First-principles data

r2SCAN+SOC predicts that Hf incorporated on the Zr sublattice (next to 2 N and 2 Ru) in Zr<sub>4</sub>RuN<sub>2</sub> in #63 (1/16 substitution) has a substitution energy E<sub>sub</sub> of -0.01 eV. N12 predicts that Nb incorporated on the Zn sublattice in cubic spinel ZnGa<sub>2</sub>O<sub>4</sub> (1/4 substitution) (remark: doubtful: it includes the strain energy of another functional's geometry) has a substitution energy E<sub>sub</sub> of 3.02 eV. PBEsol gives Tl incorporated on the In sublattice in MgRh<sub>3</sub>In<sub>2</sub> in #123 (1/8 substitution) a substitution energy E<sub>sub</sub> of 1.12 eV. r2SCAN gives F incorporated on the N sublattice (next to 3 Mo and 2 Zr) in ZrMoN<sub>2</sub> in #187 (1/16 substitution) a substitution energy E<sub>sub</sub> of -2.68 eV.